Computed values

[hybrid DFT (HSE06)] GaNi4La2Si3 in P-4m2: density of states within about 0.4 eV of the Fermi level = 0.515 states/eV per atom
[hybrid DFT (HSE06)] Nb4N5 in I4/m, Na substituting for Nb, 25% Na-doped: density of states within about 0.4 eV of the Fermi level = 0.083 states/eV per atom
[vdW-DF-C09] Si3C in P-3m1, As substituting for Si (next to 1 C), 4.17% As: density of states within about 0.4 eV of the Fermi level = 0.234 states/eV per atom
[BEEF-vdW] Nb2ZrK3O9 in P-3m1, Ta substituting for Nb, 1/6 substitution: density of states within about 0.4 eV of the Fermi level = 0.410 states/eV per atom
[DFT (r2SCAN)] Ni3ScB2 in Imma, neutral Ni monovacancy (4-fold site), supercell size: 36 atoms: density of states within about 0.4 eV of the Fermi level = 0.478 states/eV per atom
[hybrid DFT (HSE06)] Al2CuPt2Ti in P2/m, Fe substituting for Pt (12-fold site), 1/12 substitution: density of states within about 0.4 eV of the Fermi level = 0.274 states/eV per atom, spin polarisation near the Fermi level = -4.98 %, largest spin moment on one atom = 3.342 μB
[r2SCAN+rVV10] YbPdCu4 in F-43m: density of states within about 0.4 eV of the Fermi level = 2.197 states/eV per atom
[TPSS] Mo2NbTaP4 in P3m1: density of states within about 0.4 eV of the Fermi level = 0.405 states/eV per atom
[r2SCAN+SOC] Sn2Cu5Sc in P4/mmm, Y substituting for Sc, 1/4 substitution: density of states within about 0.4 eV of the Fermi level = 0.313 states/eV per atom
[rev-vdW-DF2] Mo2Sn2Se5S3 in Pm: density of states within about 0.4 eV of the Fermi level = 0.430 states/eV per atom, energy of mixing from MoSnS4 and MoSnSe4 in the Pmmn structure = -3.416 meV/atom
[DFT (r2SCAN)] TaTiC2 in P4mm, Hf substituting for Ta (site 3 of 3), 1/12 substitution: density of states within about 0.4 eV of the Fermi level = 0.267 states/eV per atom
[hybrid DFT (HSE06)] Al2Mo4WTa in R-3m: density of states within about 0.4 eV of the Fermi level = 0.776 states/eV per atom
[hybrid DFT (HSE06)] Fe3MoHf2 in R-3m, neutral Mo monovacancy, supercell size: 24 atoms (remark: not the ground state): density of states within about 0.4 eV of the Fermi level = 0.467 states/eV per atom, spin polarisation near the Fermi level = 7.77 %, net spin moment of the cell = 23.81 μB, largest spin moment on one atom = 2.993 μB
[optB88-vdW] Ag2Pd2Sr7 in Imm2: density of states within about 0.4 eV of the Fermi level = 0.605 states/eV per atom
[GAM] V3P in Pm-3n: density of states within about 0.4 eV of the Fermi level = 0.784 states/eV per atom
[DFT (r2SCAN)] A15 Cr: density of states within about 0.4 eV of the Fermi level = 0.723 states/eV per atom